| Formula | Symmetry | Case | Method | Cell length a [Å] | Lattice parameter b [Å] | Length of lattice vector c [Å] | ρ_calc [g cm⁻³] | Mean distance to the closest neighbouring atom [Å] | Smallest first-neighbour distance of arsenic [Å] |
|---|---|---|---|---|---|---|---|---|---|
| Ga4As3Bi | Pmm2 | at 6 GPa | DFT (PBEsol) | 4.001 | 8.021 | 5.670 | 6.504 | 2.423 | 2.381 |